Relaxed structures from a DFT study of an O vacancy near the interface of SiO2 on Si0.75Ge0.25(001) strained to Si

They can include metastable forms and reference structures, such as a clean host or a free molecule. Learned potentials proposed many of the starting structures, and made any amorphous part.

A periodic cell (Ge40H12O137Si226), relaxed in HSE06:
415
Lattice="10.8886 10.8886 0 -10.8886 10.8886 0 0.5327 0.1803 30.2467" pbc="T T T"
O -8.084 8.179 0.146
O 2.824 8.189 0.16
O -2.561 2.693 0.253
O -2.58 13.59 0.27
Si 1.664 7.097 0.602
Si -6.962 9.297 0.627
Si 3.955 9.306 0.616
Si -6.465 15.017 0.635
Si 4.406 14.988 0.608
Si 1.643 17.971 0.575
Si -9.606 12.141 0.709
Si 1.286 12.163 0.707
Si 7.254 12.423 0.734
Si -1.448 3.762 0.84
Si -3.431 7.367 0.778
Si -1.743 9.106 0.757
Si -3.651 12.443 0.774
Si -1.468 14.671 0.832
Si -3.429 18.253 0.786
Si -1.738 19.985 0.758
Si 2.817 16.293 1.829
Si 2.833 5.423 1.853
Si -5.31 8.192 1.944
Si -2.565 5.509 1.979
Si 0.097 8.2 1.969
Si 5.586 8.198 1.951
Si -8.069 10.902 1.977
Si 2.833 10.915 1.957
Si 5.684 13.636 2.025
Si -2.575 16.4 1.996
Si 0.096 19.075 1.968
Si -2.599 10.845 2.105
Si 8.296 10.842 2.095
Si -5.216 13.647 2.06
Si 0.06 2.598 2.171
Si 0.052 13.505 2.158
Si -6.689 6.765 3.25
Si 1.515 4.063 3.308
Si 4.207 6.781 3.267
Si -9.418 9.532 3.346
Si 1.479 9.548 3.336
Si -6.684 12.281 3.323
Si 4.215 12.287 3.309
Si 1.509 14.954 3.307
Si -3.895 4.129 3.384
Si -1.185 6.799 3.374
Si -4.037 9.541 3.407
Si 6.859 9.546 3.407
Si -3.9 15.026 3.408
Si -1.187 17.687 3.382
Si -1.271 12.176 3.507
Si 9.618 12.166 3.512
Si -8.015 8.158 4.66
Si -2.589 8.179 4.71
Si 2.873 8.172 4.661
Si -8.014 13.64 4.714
Si 2.879 13.641 4.704
Ge -5.355 16.337 4.748
Ge 5.536 16.326 4.731
Si -2.588 19.072 4.714
Si -2.577 2.749 4.776
Ge 0.152 5.405 4.751
Ge 0.131 10.825 4.825
Ge -5.379 10.907 4.785
Ge 5.512 10.913 4.779
Si -2.576 13.639 4.784
Ge 0.151 16.293 4.756
Ge 0.126 21.703 4.833
Ge -3.944 6.828 6.142
Ge 1.539 6.826 6.131
Si -6.729 9.495 6.135
Si 4.162 9.504 6.134
Ge 1.523 12.279 6.149
Si 4.196 14.962 6.148
Ge -3.943 17.725 6.15
Ge 1.539 17.711 6.136
Si -1.22 4.056 6.168
Si -1.27 9.478 6.178
Ge -9.372 12.275 6.152
Ge -3.957 12.29 6.178
Ge 6.933 12.293 6.176
Si -1.219 14.945 6.173
Si -6.696 14.965 6.153
Si -1.274 20.364 6.189
Si -2.575 5.421 7.519
Si 2.876 5.442 7.544
Si -5.342 8.191 7.528
Si 0.118 8.154 7.527
Si 5.545 8.198 7.529
Si -8.038 10.866 7.531
Si -2.587 10.878 7.544
Si 2.853 10.869 7.532
Si 8.298 10.882 7.548
Si -5.339 13.647 7.547
Si 5.552 13.647 7.549
Si -2.575 16.314 7.52
Si 2.88 16.326 7.545
Si 0.118 19.041 7.531
Si 0.125 2.726 7.558
Si 0.13 13.613 7.557
Si 1.519 4.066 8.892
Si -1.234 6.791 8.877
Si 4.206 6.834 8.908
Si -3.963 9.528 8.892
Si 1.486 9.508 8.882
Si 6.922 9.532 8.895
Si -6.702 12.271 8.865
Si -1.248 12.258 8.913
Si 4.19 12.27 8.868
Si 9.637 12.261 8.916
Si -3.932 14.969 8.894
Si 1.522 14.951 8.894
Si 6.959 14.966 8.898
Si -1.236 17.681 8.879
Si 4.208 17.718 8.911
Si 1.483 20.397 8.885
Si -2.587 8.157 10.224
Si -2.59 19.049 10.224
Ge 0.126 5.41 10.273
Si 2.853 8.198 10.283
Ge -5.355 10.916 10.263
Ge 0.116 10.859 10.289
Ge 5.534 10.914 10.273
Si -8.003 13.626 10.272
Si -2.587 13.634 10.293
Si 2.889 13.622 10.274
Si 8.302 13.632 10.304
Ge -5.305 16.332 10.285
Ge 0.124 16.297 10.267
Ge 5.585 16.327 10.291
Si 2.852 19.087 10.28
Ge 0.113 21.75 10.29
Si -1.28 9.471 11.642
Si 9.6 9.477 11.643
Si -1.225 4.069 11.702
Ge -3.907 6.832 11.704
Ge 1.522 6.792 11.691
Si -6.72 9.575 11.674
Si 4.17 9.569 11.682
Ge -9.352 12.258 11.68
Ge -3.995 12.307 11.709
Ge 1.541 12.252 11.68
Ge 6.894 12.302 11.722
Si -6.662 14.96 11.685
Si -1.229 14.957 11.695
Si 4.229 14.952 11.692
Ge -3.909 17.721 11.701
Ge 1.516 17.681 11.683
Si 0.158 2.723 13.049
Si 0.058 8.114 13.024
Si -5.335 8.247 12.995
Si 5.557 8.239 13.005
Si -2.654 10.819 12.981
Si 8.234 10.816 13.002
Si 0.153 13.609 13.034
Si 0.05 19.005 13.013
Si -2.545 5.43 13.1
Si 2.933 5.428 13.081
Si -8.021 10.908 13.136
Si 2.867 10.899 13.141
Si -2.546 16.321 13.096
Si 2.922 16.314 13.068
Si -5.353 13.682 13.166
Si 5.534 13.67 13.181
Si -1.268 12.176 14.233
Si 1.44 9.435 14.336
Si 9.618 12.183 14.252
Si 1.428 20.331 14.317
Si 1.572 4.05 14.411
Si 4.284 6.887 14.389
Si -4.006 9.536 14.424
Si 6.879 9.522 14.444
Si 1.557 14.939 14.398
Si 4.264 17.783 14.363
Si -1.239 6.805 14.502
Si -3.906 15.03 14.502
Si 6.983 15.026 14.504
Si -1.243 17.699 14.495
Si -6.704 12.318 14.564
Si 4.18 12.299 14.579
Si 0.017 10.766 15.586
Si 10.908 10.766 15.592
Si 2.825 8.156 15.727
Si -2.5 13.538 15.673
Si 8.38 13.537 15.699
Si 2.81 19.054 15.702
Ge 0.215 5.408 15.808
Ge -5.114 5.761 15.834
Si -2.624 8.227 15.804
Si 8.268 8.214 15.825
Ge 0.212 16.308 15.796
Ge 5.801 5.757 15.874
Ge -5.299 10.933 15.909
Ge 5.575 10.9 15.935
Si 3.009 13.86 15.947
Si 3.038 2.982 15.964
O 1.079 0.895 16.316
O 1.061 11.804 16.302
Si -0.804 3.618 16.974
Si -0.822 14.529 16.959
Si 4.233 4.614 17.111
Si 1.823 6.567 17.125
Si -6.926 9.626 17.089
Si -1.474 9.771 17.084
Si 9.422 9.765 17.089
Si -3.574 12.082 17.147
Si 4.203 15.502 17.06
Si 1.813 17.47 17.117
Si 3.979 9.576 17.161
Si 7.302 12.056 17.154
Si 0.795 12.921 17.446
O 2.303 13.533 17.449
Si 0.822 2.016 17.456
O 2.327 2.633 17.456
Ge -3.958 7.201 17.506
Ge 6.983 7.177 17.573
O -2.515 10.925 17.64
O 8.383 10.919 17.644
O 3.027 16.501 17.636
O 3.04 5.61 17.664
H 3.038 10.508 17.84
H -7.862 10.552 17.78
H -1.241 4.005 18.327
H -1.302 14.924 18.295
O 5.03 14.871 18.309
O 1.1 7.218 18.429
O -0.889 8.976 18.393
O -4.026 12.978 18.433
O -5.826 14.915 18.385
O 1.1 18.107 18.433
O -0.887 19.86 18.401
O 6.817 12.92 18.451
Si -5.562 8.588 18.624
Si 5.393 8.56 18.695
O 0.341 1.239 18.791
O 0.288 12.129 18.762
O -3.337 4.498 19.129
Si -4.529 14.338 19.15
Si 6.324 14.322 19.089
O -1.3 6.446 19.198
Si -0.253 7.694 19.159
Si -0.231 18.602 19.189
O -3.317 15.417 19.287
O -1.27 17.354 19.309
Si -2.878 6.046 19.378
O -4.992 9.889 19.467
O 5.966 9.9 19.473
Si -2.844 16.962 19.539
O -6.132 7.556 19.772
O 4.947 7.546 19.922
Si 0.017 12.159 20.349
Si 0.077 1.33 20.378
O 0.166 8.181 20.641
O -5.013 13.985 20.631
O 5.825 14.069 20.588
O 0.221 19.137 20.646
O -1.566 12.096 20.731
O 9.381 12.193 20.758
O 0.728 2.716 20.851
Si 5.672 10.507 20.947
O 0.65 13.534 20.872
O -3.148 6.334 20.965
Si -5.262 10.427 20.975
O 0.698 10.819 20.966
O -10.157 10.885 21.042
O 4.645 11.746 20.959
O -6.244 11.699 21.075
O -3.064 17.266 21.144
O 3.234 13.905 21.221
O -7.591 13.907 21.286
Si -6.323 7.686 21.379
Si 4.696 13.292 21.432
Si 4.718 7.765 21.52
O 7.064 11.046 21.535
Si -6.147 13.257 21.505
O 1.684 5.066 21.611
Si 0.05 9.476 21.6
O -3.847 10.892 21.567
O 1.564 15.895 21.6
Si 0.057 20.415 21.618
O 3.042 18.176 21.727
Si 1.819 3.443 21.783
O 3.191 7.336 21.824
O -5.959 9.212 21.796
O 5.004 9.328 21.838
O 9.352 9.793 21.792
Si -2.3 11.161 21.844
Si 8.621 11.236 21.831
Si 1.757 14.278 21.768
O -1.528 9.742 21.861
O -5.362 6.692 22.203
Si -3.866 6.126 22.406
O 5.709 6.91 22.473
Si 2.305 16.987 22.533
Si 2.41 6.141 22.577
Si -3.711 17.113 22.652
O -3.904 4.572 22.872
O 0.789 9.195 22.997
O 5.191 13.448 22.965
O -5.635 13.454 23.027
O -3.879 15.524 23.008
O 0.725 20.095 23.047
O 1.481 2.933 23.273
O -2.18 11.871 23.28
O 8.764 11.866 23.302
O 1.487 13.755 23.268
O 3.427 16.136 23.329
O 3.519 5.276 23.376
O -3.159 6.975 23.589
O 1.306 17.605 23.628
O 1.384 6.747 23.658
Si 6.185 14.404 23.813
Si -4.67 14.417 23.9
H 1.919 3.318 24.037
H 1.932 14.159 24.016
Si 0.51 18.913 24.128
Si 0.676 8.102 24.175
O -1.047 18.526 24.163
O -0.855 7.771 24.483
Si -2.805 12.097 24.741
Si 8.066 12.106 24.729
O -3.672 13.461 24.73
O 7.177 13.453 24.654
Si -2.476 17.985 24.669
Si 3.907 5.113 24.924
Si -2.293 7.242 24.928
O 5.306 15.252 24.873
Si 3.892 16.014 24.858
O -5.575 15.228 24.968
O 7.148 10.812 25.116
O -3.717 10.809 25.154
O 2.703 4.209 25.536
O 1.361 8.673 25.5
O 2.724 15.121 25.548
O 4.041 17.481 25.495
O 4.016 6.557 25.616
O 7.811 8.306 25.617
O -2.223 16.683 25.642
O 1.032 19.386 25.572
O -2.134 5.844 25.743
O -1.556 12.3 25.745
H -8.291 10.473 25.834
O 9.267 12.343 25.782
O -2.95 8.38 25.886
O -5.473 8.84 25.975
O 5.359 8.845 25.962
Si 6.834 9.53 26.067
H 2.841 10.621 26.135
Si -4.025 9.565 26.156
O 0.725 2.693 26.41
O 0.757 13.576 26.393
Si -6.404 7.669 26.616
Si 1.971 20.257 26.571
Si 4.5 7.666 26.689
Si 2.127 9.462 26.68
Si 2.002 3.577 26.849
Si 2.035 14.451 26.846
Si -0.771 2.252 26.891
Si -0.742 13.13 26.858
O -1.556 14.509 27.148
Si -1.936 16.092 27.128
O -1.559 3.637 27.226
Si -1.934 5.219 27.222
O -7.748 8.388 27.166
O 3.199 8.399 27.314
O 3.136 13.499 27.543
O 6.934 10.137 27.587
O -7.784 13.542 27.577
O 5.31 15.018 27.633
O -5.59 6.82 27.746
O -3.985 10.203 27.651
O -5.594 15.054 27.67
O 1.593 4.798 27.809
O 5.379 6.852 27.79
O 1.056 9.981 27.776
O 1.627 15.64 27.849
O -0.694 16.912 27.81
O 1.049 20.872 27.75
O -3.323 5.426 28.013
O -0.731 6.046 27.954
O 5.384 12.309 27.961
O -5.547 12.351 28.002
O -3.286 16.294 27.993
O -0.562 12.104 28.107
O 10.313 12.09 28.116
Si 4.585 13.689 28.228
Si -6.336 13.735 28.263
Si 5.985 16.344 28.301
Si -4.857 16.352 28.327
Si -4.756 11.132 28.73
Si 6.184 11.084 28.679
Si 0.546 16.43 28.748
Si 0.562 5.543 28.798
Si 0.109 10.792 28.802
Si 10.996 10.777 28.795
O 9.908 9.746 29.424
O -0.987 9.769 29.428
O 1.38 6.729 29.525
O -5.797 10.193 29.541
O 5.145 10.165 29.52
O 1.348 17.625 29.491
H -3.178 7.305 29.593
H -3.165 18.184 29.598
O -3.692 11.828 29.717
O 7.251 11.794 29.662
O 4.422 14 29.811
O -6.498 14.051 29.843
O -0.065 15.399 29.819
O 0.018 4.465 29.858
O -5.077 16.249 29.937
O 5.747 16.252 29.907
H 2.377 2.369 29.983
H 2.37 13.283 29.976
O -9.937 11.233 30.089
O 0.947 11.253 30.098
